Formula; Case; Method; Remark; Result
one F atom on free-standing pristine monolayer 1H-WSe2; where it lands; rev-vdW-DF2 on r²SCAN+rVV10 geometries; -; total magnetic moment 1 μB
one Ar atom on free-standing monolayer 1H-MoS2 with a vacancy of one Mo and three of its S neighbours (cut from the upper face); in its physisorption well on the way out below; r²SCAN+rVV10; the defect has reconstructed, with an atom moved to another site; total magnetic moment 0.00 μB
V_O with added N near the a-ZrO₂/a-SiO₂ interface; 0.3 Å into the a-ZrO₂ from interface 1; HSE06; "one site in one model; the defect moves or rebonds away from this site"; "net spin moment of the cell at charge +3 0.00 μB; nearest-neighbor distance of the N atom, to O, charge state +3 1.347 Å; intrinsic atomic orbital charge, N atom, q = +3 -0.15 e"
an As vacancy near the interface of Al2O3 on In-terminated InAs(001); 2.0 Å into the InAs from interface 1, the upper cation-terminated (001) face of InAs against Al2O3, at a site bonded to 4 In; HSE06; "one site in one model; the defect moves or rebonds away from this site"; "net spin moment of the cell at charge +2 1 μB; minimum In–In distance across the vacancy (q = +2) 3.33 Å; Hirshfeld spin moment of the In atom carrying the most spin, charge state +2 0.24 μB"
indium substituting for silicon near the interface of amorphous SiO₂ on amorphous InGaZnO₄; within a-SiO₂, 0.3 Å beyond interface 2, first shell of 4 O; HSE06; one site in one model; "net spin moment of the cell at charge +1 0.00 μB; nearest-neighbor distance of the In atom, to O, charge state +1 1.935 Å; intrinsic atomic orbital charge, In atom, q = +1 1.31 e"
O_i in the interfacial region of GeO₂ on Ge(001); 0.6 Å deep in the amorphous GeO₂ measured from interface #1, number of Ge bonds 2 for charge 0 e and 2 for charge -2 e; HSE06; "one site in one model; the defect moves or rebonds away from this site"; "net spin moment of the cell at charge 0 0.00 μB; nearest-neighbor distance of the O atom, to Ge, charge state 0 1.743 Å; intrinsic atomic orbital charge, O atom, q = 0 -0.81 e"
O_i near the a-HfO₂/a-InGaZn₄O₇ interface; d = 0.1 Å from interface 2 into a-HfO₂, bonding: 1 O (q = +2), 2 Hf + 1 In (q = -2); HSE06; "one site in one model; the defect moves or rebonds away from this site"; "net spin moment of the cell at charge -2 0.00 μB; nearest-neighbor distance of the O atom, to Hf, charge state -2 2.016 Å; intrinsic atomic orbital charge, O atom, q = -2 -0.79 e"
O_i near a-Al₂O₃ on β-Ga₂O₃(-201); 0.7 Å into the β-Ga2O3 from interface 1, bonded to 3 Ga at charge +1, bonded to 3 Ga at charge -2; HSE06; "one site in one model; its depth differs with its charge"; "net spin moment of the cell at charge -1 1 μB; nearest-neighbor distance of the O atom, to Ga, charge state -1 1.982 Å; intrinsic atomic orbital charge, O atom, q = -1 -0.54 e; Hirshfeld spin moment of the O atom carrying the most spin, charge state -1 0.65 μB"